r2SCAN+rVV10 run on K2CuVS4 in Fddd finished: energy above hull = 0.0 meV/atom, cohesive energy = 4.10 eV/atom, density = 2.78 g/cm³